Task: estimate the r²SCAN ΔSCF on r²SCAN+rVV10 geometries result for an N atom (bonded to 2 C and Zr; accepting an H bond from O; one of 2 alike) of intact adsorbed ZrCp(NMe2)3 on hydroxylated monoclinic HfO2(-111) surface (2.3 terminal OH/nm², 2.3 bridging OH/nm²) (coverage 0.76 per nm²) (remark: not checked against measurements).
Answer: core-level N 1s binding-energy shift (relative to N bonded to 2 C and Zr in gaseous ZrCp(NMe2)3) 0.24 eV, initial-state part of the N 1s shift (relative to N bonded to 2 C and Zr in gaseous ZrCp(NMe2)3) 1.23 eV and final-state (screening) part of the N 1s shift (relative to N bonded to 2 C and Zr in gaseous ZrCp(NMe2)3) -0.99 eV

Q: What does HSE06 ΔSCF on r²SCAN+rVV10 geometries give for an N atom (in a molecule with no bond to the surface; bonded to 2 C and Si; accepting an H bond from O) of intact adsorbed SiH3(NiPr2) on amorphous SiO2 with 4.1 OH per nm² (coverage 0.69 per nm²) (remark: not checked against measurements; one small patch, and a learned potential made the glass; the surface is metastable, as it has a lower form; at best metastable, as a reacted form is lower)?
A: The core-level N 1s binding-energy shift (relative to N bonded to 2 C and Si in gaseous SiH3(NiPr2)) is 0.74 eV.

Q: What does r²SCAN ΔSCF on r²SCAN+rVV10 geometries give for an N atom (in C4H12N2Ti; bonded to 2 C and Ti) of the adsorbed product of the step Ti(NMe2)3* → Ti(NMe2)2* + NMe2* (earlier: Ti(NMe2)4 dissociates at its bond to NMe2) on clean Ru(0001) (coverage 0.99 per nm²) (remark: not checked against measurements; the product may have lower forms; the hole is probably overscreened in this small cell)?
A: The core-level N 1s binding-energy shift (relative to N bonded to 2 C and Ti in gaseous Ti(NMe2)4, after adding the adsorbate-free surface's work function) is -0.05 eV and the final-state (screening) part of the N 1s shift (relative to N bonded to 2 C and Ti in gaseous Ti(NMe2)4, after adding the adsorbate-free surface's work function) is -1.75 eV.

Q: What does HSE06 ΔSCF on r²SCAN+rVV10 geometries give for an N atom (bonded to 3 H, and to Si of the surface) of intact adsorbed NH3 on bare Si(100), with buckled dimers (p(2×2)) (coverage 0.85 per nm²) (remark: not checked against measurements)?
A: The core-level N 1s binding-energy shift (relative to N bonded to 3 H in gaseous NH3) is 1.37 eV.

Task: estimate the r²SCAN ΔSCF result for the Si self-interstitial in beta-N4Si3 (charge +2, atom: N with 4 Si at 1.79 to 2.06 Å, 2.1 Å from the defect) (remark: such values missed their lab check).
Answer: core-level N 1s binding-energy shift (relative to the same site in the perfect crystal) 2.03 eV, core-level N 1s binding-energy shift (relative to the mean over N's sites in the perfect crystal) 2.14 eV, initial-state part of the N 1s shift (relative to the same site in the perfect crystal) 2.47 eV and final-state (screening) part of the N 1s shift (relative to the same site in the perfect crystal) -0.44 eV

Task: estimate the r²SCAN ΔSCF on HSE06 geometries result for an N atom (bonded to 1 H at 1.00 Å and 3 Ga at 1.95 to 1.96 Å; bonded to the added H; 6.2 Å into the GaN from the interface at the N face (000-1) of GaN) at interstitial H (charge +1; 5.2 Å into the GaN from the interface at the N face (000-1) of GaN) in a stack of SiO2 on the polar faces of GaN (remark: atoms' shifts narrowly missed their lab check; one small model of the interface).
Answer: core-level N 1s binding-energy shift (relative to the mean line inside the GaN without the defect) 1.19 eV

Q: What does PBEsol ΔSCF on r²SCAN+rVV10 geometries give for an N atom (bonded to 2 C and Si, and to Zr of the surface) of intact adsorbed SiMe3(NMe2) on pristine monoclinic ZrO2(-111) (coverage 0.75 per nm²) (remark: not checked against measurements)?
A: The core-level N 1s binding-energy shift (relative to N bonded to 2 C and Si in gaseous SiMe3(NMe2)) is 0.45 eV.

Task: estimate the PBEsol ΔSCF on r²SCAN+rVV10 geometries result for an N atom (in H6NSi3; bonded to 3 Si) of reacted trisilylamine (split into H6NSi3 (on Mo and O) and 3 × H (on Mo)) on Mo(110)-(2×1)-O (θ = 1/2, 3-fold hollow sites) (coverage 0.89 per nm²) (remark: not checked against measurements; other products may be lower).
Answer: core-level N 1s binding-energy shift (relative to N bonded to 3 Si in gaseous SiH3(NSi2H6), after adding the adsorbate-free surface's work function) -1.08 eV

Task: estimate the r²SCAN ΔSCF on r²SCAN+rVV10 geometries result for an N atom (in C6H14NSi; bonded to 2 C and Si) of reacted SiH3(NiPr2) (split into C6H14NSi (on Ir and O), 2 × H (on Ir) and OH (with O from the slab, with no bond to the surface)) on p(2×2)-O/Ir(111) (0.25 ML, fcc hollow) (coverage 0.98 per nm²) (remark: not checked against measurements; other products may be lower).
Answer: core-level N 1s binding-energy shift (relative to N bonded to 2 C and Si in gaseous SiH3(NiPr2), after adding the adsorbate-free surface's work function) -0.58 eV, initial-state part of the N 1s shift (relative to N bonded to 2 C and Si in gaseous SiH3(NiPr2), after adding the adsorbate-free surface's work function) 1.48 eV and final-state (screening) part of the N 1s shift (relative to N bonded to 2 C and Si in gaseous SiH3(NiPr2), after adding the adsorbate-free surface's work function) -2.06 eV

Task: estimate the r²SCAN ΔSCF on r²SCAN+rVV10 geometries result for an N atom (in C12H29N3Ta; bonded to 2 C and Ta, and to Ti of the surface) of reacted Ta(NtBu)(NEt2)3 (split into C12H29N3Ta (on Si and Ti) and C4H10N (on Si and Ti)) on bare C54-TiSi2(001) (coverage 0.64 per nm²) (remark: not checked against measurements; the thin slab distorts; the surface is metastable, as it has a lower form; other products may be lower).
Answer: core-level N 1s binding-energy shift (relative to N bonded to 2 C and Ta in gaseous Ta(NtBu)(NEt2)3, after adding the adsorbate-free surface's work function) -0.56 eV, initial-state part of the N 1s shift (relative to N bonded to 2 C and Ta in gaseous Ta(NtBu)(NEt2)3, after adding the adsorbate-free surface's work function) 1.28 eV and final-state (screening) part of the N 1s shift (relative to N bonded to 2 C and Ta in gaseous Ta(NtBu)(NEt2)3, after adding the adsorbate-free surface's work function) -1.84 eV

Task: estimate the PBEsol ΔSCF on r²SCAN geometries result for Sb at the Ga position in hexagonal GaN (charge +2, atom: N with 1 Sb at 1.99 Å and 3 Ga at 2.01 to 2.02 Å, 2.0 Å from the defect) (remark: such values missed their lab check).
Answer: core-level N 1s binding-energy shift (relative to the perfect crystal) 1.56 eV

Q: What does r²SCAN ΔSCF on HSE06 geometries give for an N atom (bonded to 1 H at 1.01 Å and 2 Si at 1.69 to 1.76 Å; 1.1 Å into the amorphous Si3N4 from the interface) in a stack of Si3N4 on Si(111) (remark: atoms' shifts narrowly missed their lab check; one small model of the interface)?
A: The core-level N 1s binding-energy shift (relative to the mean line inside the amorphous Si3N4) is 0.19 eV.

Task: estimate the r²SCAN ΔSCF on r²SCAN+rVV10 geometries result for an N atom (bonded to 2 C and Si, and to Al of the surface; one of 2 alike) of intact adsorbed SiH2(NEt2)2 on clean (0001)-oriented α-Al2O3 surface (coverage 0.73 per nm²) (remark: not checked against measurements; partly dissociated, with a bond stretched by over 18%).
Answer: core-level N 1s binding-energy shift (relative to N bonded to 2 C and Si in gaseous SiH2(NEt2)2) -0.13 eV, initial-state part of the N 1s shift (relative to N bonded to 2 C and Si in gaseous SiH2(NEt2)2) 0.80 eV and final-state (screening) part of the N 1s shift (relative to N bonded to 2 C and Si in gaseous SiH2(NEt2)2) -0.93 eV

Q: What does r²SCAN ΔSCF give for Sb at the Si position in sinoite (N2OSi2) (charge +1, atom: N with 2 Si at 1.73 to 1.74 Å and 1 Sb at 1.92 Å, 1.9 Å from the defect) (remark: such values missed their lab check)?
A: The core-level N 1s binding-energy shift (relative to the perfect crystal) is 1.24 eV, the initial-state part of the N 1s shift (relative to the perfect crystal) is 1.64 eV and the final-state (screening) part of the N 1s shift (relative to the perfect crystal) is -0.40 eV.